Simulation summary

formula & symmetry & theory & enthalpy of formation [eV atom⁻¹] \\
\hline
Fr$_{2}$N$_{2}$Br & C2/m & r2SCAN+rVV10 & -0.91 \\